At the PBEsol level, monoclinic tantalum niobium oxide (TaNbO5) (P2/m) (-1% biaxial strain parallel to (100)) (remark: doubtful) shows an electron effective mass of 0.71 m0.